Simulation summary

At the DFT-LDA level, Ba substituting for La in MgLa2GeO6 [R-3] (1 in 6) (remark: doubtful: it includes the strain energy of another functional's geometry) shows a substitution energy of 3.99 eV. At the DD-r²SCANH level, Cu substituting for Zn in AgZn2InS4 [I-42m] (1 in 10) shows a calculated widest gap near the Fermi level of 1.341 eV, a calculated gap between filled and empty levels of 0.965 eV, a net spin moment of the cell of 1 μB and a largest spin moment on one atom of 0.501 μB. Experiment gives undoped Ag0.5In0.5ZnS2 (alloy) an optical gap of 1.95 eV (solid solution of ZnS and AgInS2). According to r2SCAN meta-GGA, Ag$_2$CaGeSi(100) surface [No. 107] (8.5 Å film) has a work function of 3.89 eV. At the r2SCAN meta-GGA level, substitutional cadmium on the tin site (Cd$_{Sn}$) in SnPdPt$_6$ [No. 123] (1 in 4) shows a density of states within about 0.4 eV of the Fermi level of 0.971 states/eV per atom.